Simulation summary

HISS predicts that interstitial O near the interface of SiO2 on Si(110) (4.8 Å into the amorphous SiO2 from interface 1, bonded to 2 Si at charge 0, bonded to 2 Si at charge -2, Fermi level at the VBM of Si, against O2 molecules) (remark: one site in one model; the defect moves or rebonds away from this site; not checked against measurements) has a ΔHf (q = 0) of 1.29 eV.

HSE06 predicts that interstitial oxygen in amorphous gallium zinc oxide (Ga:Zn = 2:1) (mean over 3 sites with 2 Ga + 1 Zn around the defect's anion, Fermi level at the conduction band minimum, against ½O2) (remark: a learned potential made the glass; not checked against measurements, and a related check on crystals missed) has a charged-state formation energy (q = -2) of -2.24 eV.

rev-vdW-DF2 gives H(ads) on Mo3Si(110) (Si termination, PF3 precoverage 3.7 nm⁻²) (A = 1.35 nm²) (remark: this method missed its lab check on clean surfaces) a formation energy referenced to gas-phase H2 of -0.16 eV and a change in adsorption energy relative to the clean surface (positive = weaker binding) of -0.07 eV.

optB88-vdW//rev-vdW-DF2 gives adsorbed CH2CHCH(CH2)O on Rh(100) (remark: the same calculation in rev-vdW-DF2 missed its lab check) a formation energy taking CH4(g), H2O(g) and H2(g) as reference states of 3.02 eV.

r2SCAN+rVV10//rev-vdW-DF2 predicts that adsorbed SiH3SiH2SiH2 on a NiSi(111) surface terminated by nickel and silicon and already carrying 1.9 acetylacetonate ligands per square nanometer (1.54 nm² cell, acac: acetylacetonate) (remark: the same calculation in rev-vdW-DF2 missed its lab check on clean surfaces) has a ΔEf [SiH4(g)/H2(g) reference] of -1.05 eV.

RPBE//rev-vdW-DF2 predicts that Ir(C2H4)2Cp adsorbed on Ir(111) precovered with 1.9 (Cp) per nm² (A = 1.61 nm²) (remark: the same calculation in rev-vdW-DF2 missed its lab check on clean surfaces; the layer has a lower arrangement that the search missed) has a formation energy (against Ir(C2H4)2Cp(g)) of 0.43 eV.

RPBE//rev-vdW-DF2 predicts that atomic O adsorbed on Ru(10-15) precovered with 2.2 tmm per nm² (1.35 nm² cell, tmm: trimethylenemethane) (remark: the same calculation in rev-vdW-DF2 missed its lab check on clean surfaces; the layer rearranges into a lower form than its reference; the search may have missed a lower arrangement of the layer) has a ΔEf [H2O(g)/H2(g) reference] of -0.52 eV and a change in adsorption energy relative to the clean surface (positive = weaker binding) of -0.06 eV.

r2SCAN predicts that O interstitial near the interface of a-Al2O3 and the (-201) face of β-phase Ga2O3 (3.1 Å into the amorphous Al2O3 from interface 1, bonded to 2 Al + 1 O at charge +2, bonded to 3 Al at charge -2, Fermi level at the VBM of β-Ga2O3, against O2 molecules) (remark: one site in one model; not checked against measurements) has a ΔHf (q = 0) of 1.29 eV and a ΔHf (q = -2) of 5.30 eV.

HSE06 predicts that substitutional N on the O site in amorphous Ga-Zn-O (Ga:Zn = 1:1) (averaged over 3 sites with the defect anion coordinated by 2 Ga and 2 Zn, EF at the CBM, referenced to ½N2 and ½O2) (remark: a learned potential made the glass; not checked against measurements, and a related check on crystals missed; a single hole may be bound too weakly) has a charged-state formation energy (q = 0) of 4.74 eV.

RPBE//rev-vdW-DF2 gives SiH2Cl adsorbed on Si-terminated MnP-type RhSi(011) (axes b < a < c) precovered with 4.4 CH2CHCH2 per nm² (A = 1.58 nm²) (remark: the same calculation in rev-vdW-DF2 missed its lab check on clean surfaces; the layer rearranges into a higher form than its reference, and a lower one may exist) a formation energy taking SiH4(g), HCl(g) and H2(g) as reference states of -0.33 eV.

HSE06 gives Si on C's site near the interface of nitrided SiO2 on the polar faces of 4H-SiC (3.1 Å into the 4H-SiC from interface 2, the C face, (000-1), of 4H-SiC against nitrided SiO2, at a site bonded to 4 Si, Fermi level at the VBM of 4H-SiC, against Si and graphite) (remark: one site in one model; not converged with the cell's size; a broken-symmetry spin state; not checked against measurements) a ΔHf (q = +2) of 2.75 eV.

optB88-vdW//rev-vdW-DF2 gives Al(C2H5)Cp adsorbed on Al-terminated NiAl(100) (remark: the same calculation in rev-vdW-DF2 missed its lab check; an adsorbate's ring lies on the surface, and has nearly left its metal) a formation energy w.r.t. Al(s) + CH4(g) + H2(g) of 4.71 eV.

r2SCAN+rVV10//rev-vdW-DF2 gives CH3N(CH2)CH2CH2N(CH3)CH3 adsorbed on Co/Si-terminated CoSi2(110) (remark: the same calculation in rev-vdW-DF2 missed its lab check) a formation energy taking CH4(g), NH3(g) and H2(g) as reference states of 4.99 eV.

HSE06 predicts that interstitial oxygen in amorphous indium gallium oxide (In:Ga = 3:1) (site hosting a peroxo group at defect charge 0, one O neighboring Ga at 2.04 Å and In at 2.14 Å, its partner three In at 2.16, 2.32 and 2.40 Å, Fermi level at the bottom of the conduction band, with respect to 1/2 O2) (remark: a learned potential made the glass; not checked against measurements, and a related check on crystals missed; one site in one model; includes a lasting rearrangement of the glass) has a charged-state formation energy (q = -2) of -0.04 eV.

HISS predicts that an O vacancy in the near-interface region of amorphous SiO2 on a single MoS2 layer (3.5 Å from interface 2 on the amorphous SiO2 side, site bound to 2 Si, Fermi energy at the valence band edge of the MoS2 monolayer, chemical potential from molecular O2) (remark: one site in one model; includes a wider rearrangement of the stack; not converged with the cell's size; not checked against measurements) has a ΔHf (q = +2) of 5.46 eV and a ΔHf (q = +1) of 6.27 eV.